Simulation summary

Compound & Space group & System & Method & Remark & Result \\
\hline
hexagonal BaAuSi (barium gold silicide) & P63/mmc, hexagonal & - & AM05 & - & DOS within ~0.2 eV of EF 0.706 states/eV per atom \\
cubic Nb3CuN (niobium copper nitride) & Pm-3m, cubic & in the unit cell of Nb3AuN & DFT-r2SCAN & - & DOS within ~0.2 eV of EF 0.879 states/eV per atom; direction-averaged Drude plasma frequency 4.029 eV; direction-averaged ρλ 9.588 10⁻¹⁶ Ω m² \\
monoclinic MoTeS4 & P2/m, monoclinic & biaxially strained by +3% in the (100) plane & optB88-vdW & - & DOS within ~0.2 eV of EF 0.319 states/eV per atom; spin polarization ratio near the Fermi energy 54.44 %; maximum spin magnetic moment on a single atom 1.705 μ_B \\
NiAu & P4/nmm & at 4 GPa & LDA+SOC & - & DOS within ~0.2 eV of EF 1.131 states/eV per atom; maximum spin magnetic moment on a single atom 0.408 μ_B; maximum absolute site-resolved orbital moment m_orb 0.044 μ_B \\
rhombohedral Ba-La-Ru compound BaLa2Ru & R3m, rhombohedral & - & DFT-r2SCAN & - & DOS within ~0.2 eV of EF 0.755 states/eV per atom; ⟨vF⟩ 2.812 10⁵ m/s \\
tetragonal La-Cu-Bi compound LaCuBi2 & P4/nmm, tetragonal & - & DFT-HSE06 & doubtful & DOS within ~0.2 eV of EF 0.285 states/eV per atom \\
rhombohedral Y-V-Au compound Y2VAu3 & R-3m, rhombohedral & - & DFT-HSE06 & - & DOS within ~0.2 eV of EF 0.452 states/eV per atom; spin polarization ratio near the Fermi energy -35.19 %; maximum spin magnetic moment on a single atom 2.983 μ_B \\
ZrPtCu2 & Cmcm & - & DFT (LDA) & - & DOS within ~0.2 eV of EF 0.543 states/eV per atom \\
TiMg & P4/nmm & - & DFT-PBEsol & - & DOS within ~0.2 eV of EF 0.574 states/eV per atom; direction-averaged Drude plasma frequency 3.600 eV; ab-plane unscreened plasma frequency 3.997 eV; bare c-axis plasma frequency ωp,c 2.631 eV; direction-averaged ρλ 19.49 10⁻¹⁶ Ω m²; basal-plane resistivity scaling figure of merit (ρ0λ) 15.26 10⁻¹⁶ Ω m² \\
Mg4RhCu & I422 & +4.5% shear strain between [110] and [001] & DFT-PBEsol & - & DOS within ~0.2 eV of EF 0.254 states/eV per atom; E_strained − E_unstrained 4.278 meV per atom; τ 1.694 GPa \\
tetragonal MoFe3Si2 (molybdenum iron silicide) & P4/mmm, tetragonal & - & vdW-DF-C09 & - & DOS within ~0.2 eV of EF 0.568 states/eV per atom \\
monoclinic Sr6CuN (strontium copper nitride) & C2/m, monoclinic & in the unit cell of Sr6AuN & DFT-r2SCAN & - & DOS within ~0.2 eV of EF 0.713 states/eV per atom \\